r2SCAN+rVV10 gives a surface O atom (bonded to H and Si, and to Hf of the adsorbate; 0.2 Å below the adsorbate-free surface's top heavy atom) beside the adsorbed product of the step Al-O-H* + HfCl4 → Al-O-HfCl3* + HCl (earlier: AlMe3 monomer binds at O-H and loses Me as CH4, then H2O replaces the grafted group's Me with OH, releasing CH4 (twice)) on OH-terminated α-cristobalite SiO$_2$(101) bearing 4.9 single Si–OH groups per square nanometer (coverage 0.61 per nm²) (remark: the product may have lower forms) a d_O-H of 0.98 Å, a d_O-Si of 1.70 Å and an O–Hf bond length to the adsorbate of 2.29 Å.

r2SCAN+rVV10 predicts that a surface O atom (bonded to H and 2 Hf; donating an H bond to O; 2.6 Å below the surface's top heavy atom) of HfO$_2$ (amorphous, 6.7 surface OH per nm²) (remark: one small patch, and a learned potential made the glass) has a d_O-H of 1.02 Å, a shortest O–Hf bond of 2.05 Å, a max. O-Hf bond distance of 2.12 Å and a d(H···O) of the donated H-bond of 1.46 Å.

r2SCAN+rVV10 predicts that a surface O atom (bonded to H and Al, and to Hf of the adsorbate; 0.1 Å above the adsorbate-free surface's top heavy atom; one of 2 alike) beside the adsorbed product of the step O-H* + HfCl4 → O-HfCl3* + HCl on hydroxylated α-Al$_2$O$_3$(1$\bar{1}$02) surface with 4.1 terminal and 4.1 bridging OH groups per nm² (coverage 0.82 per nm²) (remark: the product may have lower forms) has a d_O-H of 0.97 Å, a d_O-Al of 1.86 Å and an O–Hf bond length to the adsorbate of 2.11 Å.

r2SCAN+rVV10 gives a surface O atom (bonded to H and 3 Mg, and to Mg of the adsorbate; donating an H bond to O; 0.3 Å above the adsorbate-free surface's top heavy atom) beside the adsorbed product of the step O-H* + O-Mg(C5H5)* → (O)2Mg* + CpH (earlier: MgCp2 binds at O-H and loses Cp as CpH) on hydroxyl-terminated MgO(111) with 13.1 bridging OH groups per square nanometer (coverage 1.09 per nm²) (remark: the product may have lower forms) a d_O-H of 0.97 Å, a shortest O–Mg bond of 2.22 Å, a max. O-Mg bond distance of 2.32 Å, an O–Mg bond length to the adsorbate of 1.95 Å and a d(H···O) of the donated H-bond of 2.10 Å.

r2SCAN+rVV10 predicts that an O atom (bonded to H and C, and to Zn of the surface; donating an H bond to O) of intact adsorbed acetic acid on hydroxylated (0001) surface of wurtzite ZnO with 5.6 bridging OH groups per nm² (coverage 0.92 per nm²) (remark: the slab has an unscreened polarization field; at best metastable, as a reacted form is lower; a bond of the surface opens) has a d_O-H of 0.99 Å, a d_O-C of 1.49 Å, a length of the O-Zn bond to the substrate of 2.06 Å, a d(H···O) of the donated H-bond of 1.75 Å and a perpendicular height above the outermost heavy atom of the adsorbate-free substrate of 0.6 Å.

r2SCAN+rVV10 gives a surface O atom (bonded to H and 3 La, and to Hf of the adsorbate; donating an H bond to N; 0.1 Å below the adsorbate-free surface's top heavy atom) beside the adsorbed product of the step O-H* + Hf(NMe2)4 → O-Hf(NMe2)3* + HNMe2 on hydroxylated hexagonal La2O3(0001), with 10.0 OH per nm² (coverage 0.83 per nm²) (remark: one of several forms of this termination; the surface is metastable, as it has a lower form; the product may have lower forms) a d_O-H of 0.97 Å, a shortest O–La bond of 2.71 Å, a max. O-La bond distance of 2.97 Å, an O–Hf bond length to the adsorbate of 2.41 Å and a d(H···N) of the donated H-bond of 2.32 Å.

r2SCAN+rVV10 predicts that an O atom (bonded to H and C, and to Ir of the surface) of intact adsorbed iPrOH on pristine Ir(111) (coverage 0.98 per nm²) has a d_O-H of 0.97 Å, a d_O-C of 1.47 Å, a length of the O-Ir bond to the substrate of 2.23 Å and a perpendicular height above the outermost heavy atom of the adsorbate-free substrate of 2.3 Å.